Simulation summary

* orthorhombic antimony(III) selenide, Te atom occupying a Se lattice site, Wyckoff position 4c, coordinated by 3 Sb at an average distance of 2.87 Å: HSE06 nearest-neighbour Te–Se distance, charge state +2 2.57 Å, off-center displacement of Te (charge state +2) 0.75 Å, nearest-neighbour Te–Sb distance, charge state 0 2.85 Å, off-center displacement of Te (charge state 0) 0.11 Å